W$_{2}$MoSi$_{6}$ (Fmmm), +0.8% uniaxial strain along [010] | PET-OMAD-S (machine-learned potential) | energy relative to the unstrained cell 1.239 meV/atom | uniaxial stress, positive in tension 3.646 GPa
BYNO (Fm-3m), +0.5% biaxial strain in the (111) plane | RPBE | energy relative to the unstrained cell 0.416 meV/atom | mean in-plane stress, positive in tension 1.078 GPa
ordered In$_{0.5}$Al$_{0.5}$Sb (P-4m2), +1% uniaxial strain along [100] | DFT-PBE | energy relative to the unstrained cell 0.530 meV/atom | uniaxial stress, positive in tension 0.630 GPa
SrPbZr$_{2}$O$_{6}$ (Pmm2), -0.8% biaxial strain in the (010) plane | MACE-MPA-0 (machine-learned potential) | energy relative to the unstrained cell 1.496 meV/atom | mean in-plane stress, positive in tension -2.032 GPa
Pb2TiRuO6 (I4/m), +0.8% uniaxial strain along [001] | SevenNet-0 (machine-learned potential) | energy relative to the unstrained cell 0.383 meV/atom | uniaxial stress, positive in tension 1.197 GPa
InGaPSb (P3m1), -2.4% biaxial strain in the (0001) plane | PET-OMat-S (machine-learned potential) | energy relative to the unstrained cell 12.19 meV/atom | mean in-plane stress, positive in tension -3.035 GPa
Pd5Al3 (Pbam), -1.5% biaxial strain in the (010) plane | MEAM (force field) | energy relative to the unstrained cell 5.975 meV/atom | mean in-plane stress, positive in tension -4.747 GPa
WMoSe$_{2}$Te$_{2}$ (P-6m2), +2.4% biaxial strain in the (0001) plane | rev-vdW-DF2 (remark: doubtful) | energy relative to the unstrained cell 14.07 meV/atom
Hf4SSe7 (P3m1), -1% biaxial strain in the (0001) plane | DFT (LDA) | energy relative to the unstrained cell 2.321 meV/atom | mean in-plane stress, positive in tension -1.382 GPa
Pb$_{3}$Sn$_{2}$S$_{2}$Se$_{3}$ (R3m), -3% biaxial strain in the (001) plane | DFT-PBE | energy relative to the unstrained cell 12.88 meV/atom | mean in-plane stress, positive in tension -2.354 GPa
WMoGe2Si2 (Cmmm), +0.75% shear strain between [100] and [010] | PET-OMAD-S (machine-learned potential) | energy relative to the unstrained cell 0.342 meV/atom | shear stress 1.073 GPa
K$_{4}$PtNi (R-3m), +2% uniaxial strain along [1-100], other dimensions held | DFT-PBEsol | energy relative to the unstrained cell 0.904 meV/atom | uniaxial stress, positive in tension 0.381 GPa
NaAuC$_{2}$N$_{2}$ (R-3), -0.5% biaxial strain in the (0001) plane | DFT (r2SCAN) | energy relative to the unstrained cell 0.191 meV/atom | mean in-plane stress, positive in tension -0.183 GPa
GeSi2O6 (C222), -1.5% biaxial strain in the (001) plane | PET-OMat-S+D3(BJ) (machine-learned potential) | energy relative to the unstrained cell 2.275 meV/atom | mean in-plane stress, positive in tension -1.656 GPa
ordered Cd$_{0.75}$Zn$_{0.25}$Se (P3m1), +1.5% shear strain between [11-20] and [1-100] | Stillinger-Weber (force field) | energy relative to the unstrained cell 0.613 meV/atom | shear stress 0.505 GPa
Zn2SSe (P3m1), +3% biaxial strain in the (0001) plane | Stillinger-Weber (force field) | energy relative to the unstrained cell 15.54 meV/atom | mean in-plane stress, positive in tension 3.839 GPa
Sc$_{3}$TaO$_{7}$ (C222$_{1}$), +1% biaxial strain in the (001) plane | MACE-MPA-0 (machine-learned potential) | energy relative to the unstrained cell 1.897 meV/atom | mean in-plane stress, positive in tension 2.504 GPa
Si2CGe (Pm), +1.6% uniaxial strain along [001] | PET-OMat-S (machine-learned potential) | energy relative to the unstrained cell 1.920 meV/atom | uniaxial stress, positive in tension 2.548 GPa
PtPdTe$_{4}$ (P2$_{1}$/c), +2.4% uniaxial strain along [001], other dimensions held | DFT (r2SCAN) | energy relative to the unstrained cell 5.038 meV/atom | uniaxial stress, positive in tension 2.624 GPa
ZrMo$_{3}$N$_{4}$ (P-3m1), +3.38% shear strain between [1-100] and [0001] | SevenNet-0 (machine-learned potential) | energy relative to the unstrained cell 4.032 meV/atom | shear stress 3.605 GPa
ZnSnCSe (I2$_{1}$2$_{1}$2$_{1}$), -0.75% uniaxial strain along [010] | DFT-PBE | energy relative to the unstrained cell 0.261 meV/atom | uniaxial stress, positive in tension -0.491 GPa
Ba$_{2}$ZrTiO$_{6}$ (Amm2), +2% biaxial strain in the (100) plane | r2SCAN+rVV10 | energy relative to the unstrained cell 8.119 meV/atom | mean in-plane stress, positive in tension 4.391 GPa
ordered In$_{0.75}$Ga$_{0.25}$P (P-43m), -3% uniaxial strain along [111] | PET-MAD-S 1.6 (machine-learned potential) | energy relative to the unstrained cell 8.126 meV/atom | uniaxial stress, positive in tension -3.522 GPa
elpasolite dipotassium sodium hexafluoroaluminate, -2.25% biaxial strain in the (111) plane | DFT-PBEsol | energy relative to the unstrained cell 4.096 meV/atom | mean in-plane stress, positive in tension -2.252 GPa
ordered GaTe$_{0.75}$Se$_{0.25}$ (P3m1), +1.5% biaxial strain in the (0001) plane | PBE+D3(BJ) | energy relative to the unstrained cell 3.149 meV/atom | mean in-plane stress, positive in tension 1.238 GPa
InGaAlAs$_{3}$ (P3m1), +3.6% shear strain between [0001] and [11-20] | GFN1-xTB (tight binding) | energy relative to the unstrained cell 1.225 meV/atom | shear stress 0.463 GPa
WSSe, two-dimensional structure, -0.75% biaxial strain in its plane | DFT-PBEsol | energy relative to the unstrained cell 1.984 meV/atom | mean in-plane stress, positive in tension -1.306 N/m
low cristobalite (silica), -1.2% biaxial strain in the (001) plane | DFT-PBE | energy relative to the unstrained cell 1.320 meV/atom | mean in-plane stress, positive in tension -0.750 GPa
ordered Cd$_{0.5}$Hg$_{0.5}$S (P-4m2), +2.25% shear strain between [110] and [001] | CHGNet 0.3.0+D3(BJ) (machine-learned potential) | energy relative to the unstrained cell 0.585 meV/atom | shear stress 0.319 GPa
BaAg$_{2}$Pb (R-3m), -2% uniaxial strain along [0001] | DFT-PBE (remark: doubtful) | energy relative to the unstrained cell 1.306 meV/atom
Cu$_{2}$GaAlO$_{4}$ (P-3m1), +3% biaxial strain in the (0001) plane | DFT-PBEsol | energy relative to the unstrained cell 16.03 meV/atom | mean in-plane stress, positive in tension 8.274 GPa
Y$_{2}$InGa$_{3}$N$_{6}$ (P31m), -2% biaxial strain in the (0001) plane | PET-MAD-S 1.6 (machine-learned potential) | energy relative to the unstrained cell 7.746 meV/atom | mean in-plane stress, positive in tension -4.547 GPa